| formula | symmetry | case | functional | remark | result |
|---|---|---|---|---|---|
| C3H9In | P42/n | at 4.5 GPa | r2SCAN+D3(BJ) | - | hole mass (harmonic mean over directions) 1.260 m_e |
| Cs2TlPO4 | Imm2 | - | WC | doubtful | hole mass (harmonic mean over directions) 2.265 m_e |
| CaBeSbH | P3m1 | - | TASK | - | hole mass (harmonic mean over directions) 0.290 m_e |
| CdF2 | Pnma | - | GLLB-SC | doubtful | hole mass (harmonic mean over directions) 2.452 m_e |
| ScBr2I | C2/m | +2.4% biaxial strain in the (001) plane | r²SCAN | - | hole mass (harmonic mean over directions) 0.884 m_e |
| LiKSO4 | I-4 | - | PBEsol | doubtful | hole mass (harmonic mean over directions) 7.516 m_e |
| C26H26S2 | P-1 | at 3 GPa | r2SCAN+D3(BJ) | doubtful: two programs disagree under rVV10 | hole mass (harmonic mean over directions) 1.233 m_e |
| NaSc2BiO6 | R3 | - | LDA | doubtful | hole mass (harmonic mean over directions) 4.596 m_e |
| davemaoite (calcium metasilicate) | Pm-3m | -0.75% biaxial strain in the (001) plane | WC | - | hole mass (harmonic mean over directions) 0.866 m_e; energy relative to the unstrained cell 1.366 meV/atom; mean in-plane stress, positive in tension -3.121 GPa |
| Cd2Pb4I11Br | Pm | - | rVV10 | - | hole mass (harmonic mean over directions) 0.726 m_e; shear modulus (Hill average) 7.44 GPa; Young's modulus (Hill average) 19.60 GPa; Poisson's ratio (Hill average) 0.318 |
| BiMoN3 | Ama2 | +2% uniaxial strain along [100] | PBEsol | - | hole mass (harmonic mean over directions) 0.465 m_e; energy relative to the unstrained cell 3.635 meV/atom; uniaxial stress, positive in tension 3.839 GPa |
| MgCd2HgSTe3 | Pm | - | MVS | - | hole mass (harmonic mean over directions) 0.368 m_e |
| Ag2CdSiSe3Te | Cm | at 0.5 GPa | PBEsol | doubtful: the gap is so narrow that the bands may be inverted | hole mass (harmonic mean over directions) 0.770 m_e |
| LaSeBr | Pnma | - | r²SCAN | - | hole mass (harmonic mean over directions) 0.639 m_e |
| C6H4BrNO | P2_1/c | at 6 GPa | rVV10 | doubtful | hole mass (harmonic mean over directions) 7.587 m_e |
| Ga8AsP3Sb4 | C2 | on the lattice of Al8AsP3Sb4 | SOGGA11 | - | hole mass (harmonic mean over directions) 0.132 m_e |